First-principles data

O substituting for C close to the interface between SiO₂ and 4H-SiC(112̄0), 2.5 Å into the 4H-SiC from interface 1 | DFT-r2SCAN (remark: one site in one model; the same calculation in HSE06 missed its lab check) | trap energy E_T − E_V for the +1/0 transition, with E_V of 4H-SiC 1.00 eV
N diffusion along the coincidence interface of Mo(110) with Ti-terminated TiN(111), matched at 14:13 surface cells, rotated by 0.8°, TiN strained by 0.2% and -2.7% | RPBE (remark: the same calculation in r2SCAN missed its lab check; an idealized interface) | diffusion barrier of interstitial N along [1̄11] 2.04 eV | diffusion barrier of interstitial N along [11̄2] 2.04 eV
pristine (110) face of RuAl, ordered monolayer of the alcohol C8H18O (R-OH → RO* + ½ H2, R = octyl) | BEEF-vdW on rev-vdW-DF2 geometries (remark: this kind of calculation missed its lab check; r2SCAN+rVV10's magnetism here may be an artefact) | molecular areal density of lowest energy per molecule (candidates 3.19, 3.99 and 5.32) 3.99 molecules/nm²
SiC (F-43m), in shear on (001) along [100], other stresses relaxed | DFT-r2SCAN (remark: this method missed its lab check) | ratio of ideal shear strength to shear modulus 0.257
2-atom bismuth cluster on the bare (0001) face of β-Si₃N₄, lowest form found, unreacted with the surface | rev-vdW-DF2 (remark: the same calculation in r2SCAN+rVV10 missed its lab check; the surface is metastable, as it has a lower form) | energy released per atom when isolated adatoms aggregate into the cluster (positive if exothermic) 0.57 eV | E_(N−1) + E_1 − E_N (adsorbed clusters and isolated adatom) 1.15 eV | E_b = (E_slab + n E_atom − E_cluster/slab)/n 3.62 eV
(2×1) Si(100) with one hydrogen atom chemisorbed on each atom of the surface dimers, etch step (*Si)2(*SiH)SiH → the surface without it + SiH2(g) (SiH2 leaving, with its neighbour's H), 1.18 nm² cell | r2SCAN+rVV10 (remark: for the first to leave a perfect terrace) | outward surface dipole change per cell from before to after the step, with any gas-phase product removed -0.07 e Å
dissociation of adsorbed BH₃ into adsorbed BH₂ and H on O-precovered Mo(110) (10.7 O atoms per nm²), 1.12 nm² cell | harmonic transition-state theory on r2SCAN+rVV10//rev-vdW-DF2 (remark: the same calculation in rev-vdW-DF2 missed its lab check on clean surfaces' barriers; the layer rearranges into a higher form than its reference, and a lower one may exist; the layer rearranges into a lower form than its reference; the layer has a lower arrangement that the search missed) | log10 of the reverse rate constant in s⁻¹ at 300 °C, per site at unit coverages 9.8
non-crystalline In–Ga–Zn oxide with [In]:[Ga]:[Zn] = 5:1:3, O atom (bonded to 4 In; 2.75 Å from the defect) at an O vacancy holding one H (charge +1; as H on metal; the missing O was bonded to 4 In; nearest metals In at 2.0 Å, In at 2.0 Å, In at 2.3 Å, In at 3.6 Å and In at 3.6 Å) | DFT-r2SCAN (remark: not checked against measurements; a learned potential made the glass; without the cell's charged background, about 0.2 eV higher per unit of positive charge; with the core hole its sign may differ) | initial-state O 1s core-level binding energy shift relative to the O average in the defect-free film 0.51 eV | initial-state O 1s core-level shift (CLS) from the same atom's binding energy in the pristine structure 0.28 eV
hydroxylated α-cristobalite SiO₂(101) (single silanols, 4.9 OH/nm²), reaction Ga-O-H* + TiCl4 → Ga-O-TiCl3* + HCl (next cycle's ligand exchange; following O-H* + GaMe3 → O-GaMe2* + CH4 and then O-GaMe2* + H2O → O-GaMe(OH)* + CH4 and then O-GaMe(OH)* + H2O → O-Ga(OH)2* + CH4; the grafted Ga is bonded to one O and one OH of the surface), 1.63 nm² cell | r2SCAN+rVV10 (remark: not checked against measurements; the starting surface has a lower form) | energy of adsorption of the unreacted species (exothermic taken as negative) -1.16 eV | energy of the separated products relative to the separated reactants -0.40 eV | reaction energy ΔE at the best site sampled, with reactants and products at infinite separation -0.48 eV | E(adsorbed products before desorption) − E(separated reactants) -0.72 eV | desorption energy of the gas-phase product 0.31 eV
c-BN, (Mg_B–Si_B) defect complex, charge +1, spin 1/2, about Cs symmetry, nucleus: B with 4 N at 1.55 to 1.57 Å, 2.7 Å from the atom with the most spin | DFT-HSE06 | ¹¹B nuclear quadrupole coupling eQV_zz/h -0.21 MHz | quadrupolar asymmetry parameter η_Q 0.46 | ∫(ρ↑ − ρ↓) dV over the atom's Voronoi cell -0.004 electrons | s-projected spin magnetization within the atom's PAW sphere -0.001 electrons | p-projected spin magnetization within the atom's PAW sphere -0.003 electrons
a shorted capacitor of wurtzite Al0.75Y0.25N (0001) between Zr-ended ZrB2(0001) electrodes, 8 cation planes thick, ordered alloy with zigzag chains of the rarer cation, AlB2-type ZrB2 strained to fit the film, abrupt single-domain model | LDA on r2SCAN+rVV10 geometries (remark: not checked against measurements; the electrode is strained by up to 5.6%; carriers spilled into the film in r2SCAN+rVV10, so barriers and fields reflect a pinned band edge, not the interface) | internal electric field along the film normal (positive along the polarization) 10.7 MV/cm
Al in place of one W atom in the top plane of the W(100) surface | rev-vdW-DF2 | vertical position of Al above the clean surface's outermost atoms 0.12 angstrom | Al off-centering distance 0.28 angstrom | shortest d(Al–W) 2.76 angstrom | Bader charge of the aluminum atom 0.71 e | Δr_max (host atoms) 0.27 angstrom